First-principles data

We ran r2SCAN on Rb3PrPm2O6 (C2/m) and found that its mean electron effective mass is 0.62 m_e.

We ran r2SCAN on Hf$_{2}$N$_{2}$S (#194) and found that its mean electron effective mass is 0.45 m_e.

We ran r2SCAN on LiAc(CO$_{3}$)$_{2}$ (#15) and found that its mean electron effective mass is 2.80 m_e.

We ran r2SCAN on Li5TiP3 (C2/c) and found that its mean electron effective mass is 0.74 m_e.